Computed values

Compound; Space group; Theory; Volume [Å³/atom]
Na3Si2B6; P-3m1; r2SCAN+rVV10; 13.3